Computed values

Formula	Space group	System	Functional	Remark	Result
single Cs atom on free-standing monolayer 1H-MoSe2 with a V_MoSe3 vacancy complex (one Mo and three neighbouring Se, cut from the upper face)	-	-	HSE06+rVV10 on r2SCAN+rVV10 geometries	the same calculation in r2SCAN+rVV10 missed its lab check	E_b at the lowest-energy site, relative to the free atom (positive = bound) 3.11 eV; transition-state energy relative to the isolated atom, for passage through the sheet 0.55 eV; energy at the most stable site relative to an adatom on the pristine sheet -1.29 eV; transition-state energy for passing through the sheet, relative to an adatom on the pristine sheet 2.37 eV
Ta(NtBu)(NEt2)3 adsorbed on bare Ti(0001)	-	associative (non-dissociative) adsorption at 0.64 nm⁻²	r2SCAN+rVV10	this method missed its lab check; the slab's magnetism is unchecked; the slab's magnetism is probably much exaggerated; at best metastable, as a reacted form is lower in r2SCAN+rVV10	energy of adsorption, negative when adsorption is favorable -2.29 eV
hexagonal La2O3	P-3m1	carbon incorporated on the lanthanum sublattice, spin magnetic moments of 2 and 1 μB in charge states +3 and +2, respectively	HSE06 + one-dimensional multiphonon theory	the same atoms are lower as another defect; the host also self-traps holes; such values missed their lab check badly, and real capture can be far faster	σ_p(T = 300 K) for direct multiphonon capture of a hole at a defect of charge +2 1.1e-19 cm²; σ_p(T = 150 K) for direct multiphonon capture of a hole at a defect of charge +2 3.1e-21 cm²; σ_p(T = 450 K) for direct multiphonon capture of a hole at a defect of charge +2 5.9e-19 cm²; C_p (300 K, direct multiphonon capture, defect charge q = +2 before capture) 8.8e-13 cm³/s; local Arrhenius activation energy of the cross-section for capturing a hole at charge +2, near 300 K 0.12 eV
O vacancy with 2 H atoms added near the interface between orthorhombic Hf0.5Zr0.5O2(100) and amorphous SiO2	-	depth into orthorhombic Hf0.5Zr0.5O2 from interface 1: 5.9 Å	HSE06	one site in one model	total spin magnetisation in charge state -3 1 μB; max. Hirshfeld spin per atom (Zr, q = -3) 0.40 μB